r2SCAN gives Ga3RhTi [No. 221] a mean Ti Bader volume of 11.1 Å3, a mean Rh Bader volume of 18.5 Å3 and a mean Ga Bader volume of 15.5 Å3. r2SCAN gives Al2GaAgSc4 [No. 166] a mean Sc Bader volume of 12.4 Å3, a mean Ag Bader volume of 26.2 Å3, a mean Ga Bader volume of 26.9 Å3 and a mean Al Bader volume of 26.4 Å3. r2SCAN predicts that Sr3Rh4As4 [Pmmm] has a mean Sr Bader volume of 17.7 Å3, a mean Rh Bader volume of 21.7 Å3 and a mean As Bader volume of 22.1 Å3. r2SCAN gives Pd2SrSi2 [No. 129] a mean Sr Bader volume of 17.3 Å3, a mean Pd Bader volume of 21.2 Å3 and a mean Si Bader volume of 16.5 Å3. r2SCAN gives Be2SrK2F8 [No. 166] a mean K Bader volume of 17.1 Å3, a mean Sr Bader volume of 16.9 Å3, a mean Be Bader volume of 1.3 Å3 and a mean F Bader volume of 14.5 Å3. r2SCAN gives K2GeCl4F2 [No. 12] a mean K Bader volume of 21.1 Å3, a mean Ge Bader volume of 7.4 Å3, a mean Cl Bader volume of 30.8 Å3 and a mean F Bader volume of 17.2 Å3. r2SCAN gives Sr4Cu3Si [Pmm2] a mean Sr Bader volume of 23.6 Å3, a mean Cu Bader volume of 32.0 Å3 and a mean Si Bader volume of 36.0 Å3. r²SCAN+U+rVV10 predicts that Tl5Ti2Cl12 [C2] has a mean Tl Bader volume of 30.3 Å3, a mean Ti Bader volume of 9.1 Å3 and a mean Cl Bader volume of 29.5 Å3. r2SCAN predicts that SnRh4Mg2Y [No. 166] has a mean Y Bader volume of 13.3 Å3, a mean Mg Bader volume of 5.4 Å3, a mean Rh Bader volume of 22.6 Å3 and a mean Sn Bader volume of 16.8 Å3. r²SCAN+rVV10 gives Ba3PtSb2 [Pnma] a mean Ba Bader volume of 30.6 Å3, a mean Pt Bader volume of 30.4 Å3 and a mean Sb Bader volume of 45.3 Å3. r²SCAN+rVV10 predicts that Bi2CeCs2S6 [No. 12] has a mean Cs Bader volume of 37.8 Å3, a mean Ce Bader volume of 18.7 Å3, a mean Bi Bader volume of 22.1 Å3 and a mean S Bader volume of 32.9 Å3. r²SCAN+rVV10 gives Bi2OS2 [No. 72] a mean Bi Bader volume of 20.9 Å3, a mean O Bader volume of 12.5 Å3 and a mean S Bader volume of 26.9 Å3.